Computed values

## bare TiN(100) surface, bis(cyclopentadienyl)dihydridomolybdenum adsorbed on a full inhibitor layer of acetic acid (bound by AcOH → C2H3O2* + ½ H2; 5.6 per nm²), less one molecule per cell,, in-plane cell area 1.78 nm², pressure of the gas 10 Pa
transition-state theory on rev-vdW-DF2//r2SCAN+rVV10 results
remark: not checked against measurements; with estimated vibrations
log₁₀ of the equilibrium fractional surface coverage of the undissociated molecule at 250 °C, reactions excluded: -4.3

## amorphous Al₂O₃ with 7.2 OH/nm², dicarbonyl(methylcyclopentadienyl)(nitrosyl)molybdenum adsorbed on a full inhibitor layer of aniline (bound by aniline + OH* → C6H6N* + H2O; 4.5 per nm²), less one molecule per cell,, in-plane cell area 1.11 nm², pressure of the gas 10 Pa
transition-state theory on HSE06-D3(BJ)//r2SCAN+rVV10 results
remark: not checked against measurements; one patch of a glass that a learned potential made; the slab has a lower form; with estimated vibrations
log₁₀ of the equilibrium fractional surface coverage of the undissociated molecule at 250 °C, reactions excluded: -8.3

## amorphous TiO2 with 4.1 OH per nm², bis(dimethylamino)dimethylsilane adsorbed, 1.46 nm² cell, gas at 10 Pa
transition-state theory on r2SCAN+rVV10 results
remark: not checked against measurements; one patch of a glass that a learned potential made
log₁₀ of the equilibrium fractional surface coverage of the undissociated molecule at 250 °C, reactions excluded: -4.6

## amorphous SiO₂ with 4.1 OH/nm², tricarbonyl(trimethylenemethane)ruthenium adsorbed, in-plane cell area 1.45 nm², pressure of the gas 10 Pa
transition-state theory on ωB97M-V//r2SCAN+rVV10 results
remark: not checked against measurements; one patch of a glass that a learned potential made; the reference surface relaxed to a lower form; the slab has a lower form
log₁₀ of the equilibrium fractional surface coverage of the undissociated molecule at 250 °C, reactions excluded: -6.0

## amorphous Si₃N₄ with 4.3 NH₂ and 4.3 NH per 100 Å² of surface, 1-hexyne adsorbed, in-plane cell area 1.16 nm², pressure of the gas 10 Pa
transition-state theory on ωB97M-V//r2SCAN+rVV10 results
remark: not checked against measurements; one patch of a glass that a learned potential made; the slab has a lower form
log₁₀ of the equilibrium fractional surface coverage of the undissociated molecule at 250 °C, reactions excluded: -5.8

## bare (110) face of tungsten, dicarbonyl(cyclopentadienyl)cobalt adsorbed, in-plane cell area 1.13 nm², pressure of the gas 10 Pa
transition-state theory on optB88-vdW//r2SCAN+rVV10 results
remark: not checked against measurements; the adsorbed molecule has a nearly broken bond
log₁₀ of the equilibrium fractional surface coverage of the undissociated molecule at 250 °C, reactions excluded: 0.0

## amorphous Ta₂O₅ with 4.7 OH/nm², MoCl5 adsorbed on a full inhibitor layer of (dimethylamino)trimethylsilane (bound by SiMe3(NMe2) + H* → SiC3H9* + C2H7N; 3.9 per nm²), in-plane cell area 1.27 nm², pressure of the gas 10 Pa
transition-state theory on r2SCAN+rVV10 results
remark: not checked against measurements; one patch of a glass that a learned potential made; the slab has a lower form; with estimated vibrations
log₁₀ of the equilibrium fractional surface coverage of the undissociated molecule at 400 °C, reactions excluded: -9.6

## bare (111) face of platinum, ethanol adsorbed, in-plane cell area 1.07 nm², pressure of the gas 10 Pa
transition-state theory on r2SCAN+rVV10 results
remark: its electronic state is in doubt
log₁₀ of the equilibrium fractional surface coverage of the undissociated molecule at 250 °C, reactions excluded: -4.7

## bare (111) face of copper, pentakis(dimethylamido)tantalum adsorbed on a full inhibitor layer of butanethiol (bound by BuSH → C4H9S* + ½ H2; 6.1 per nm²), less one molecule per cell,, in-plane cell area 1.48 nm², pressure of the gas 10 Pa
transition-state theory on rev-vdW-DF2//r2SCAN+rVV10 results
remark: not checked against measurements; with estimated vibrations
log₁₀ of the equilibrium fractional surface coverage of the undissociated molecule at 250 °C, reactions excluded: -12.0

## bare (110) face of molybdenum, TaCl5 adsorbed, in-plane cell area 1.12 nm², pressure of the gas 10 Pa
transition-state theory on rev-vdW-DF2//r2SCAN+rVV10 results
remark: this method missed its lab check on desorption
log₁₀ of the equilibrium fractional surface coverage of the undissociated molecule at 250 °C, reactions excluded: 0.0

## bare Ru(0001), HfCl4 adsorbed on a full inhibitor layer of pivalic acid (bound by tBuCOOH → C5H9O2* + ½ H2; 3.8 per nm²), less one molecule per cell,, 1.57 nm² cell, gas at 10 Pa
transition-state theory on r2SCAN+rVV10 results
remark: not checked against measurements; it binds more strongly between the inhibitors; with estimated vibrations
log₁₀ of the equilibrium fractional surface coverage of the undissociated molecule at 250 °C, reactions excluded: -8.1

## Cu₂O(100) with a bridging OH density of 5.6 nm⁻², as a model of the native oxide on Cu, acetylacetone (enol) adsorbed, in-plane cell area 1.43 nm², pressure of the gas 10 Pa
transition-state theory on rev-vdW-DF2//r2SCAN+rVV10 results
remark: not checked against measurements
log₁₀ of the equilibrium fractional surface coverage of the undissociated molecule at 250 °C, reactions excluded: -7.2